With HISS, we obtain for an O vacancy with 2 N in place of 2 O beside it near the interface of amorphous SiO2 on amorphous InGaZnO4 (model 2) (1.2 Å into the amorphous InGaZnO4 from interface 1) (remark: one site in one model; a metastable level in HSE06; the glass itself may hold the carrier; includes a wider rearrangement of the stack; the same calculation in HSE06 missed its lab check) a (+2/+1) charge transition level above the a-InGaZnO4 VBM of 0.72 eV.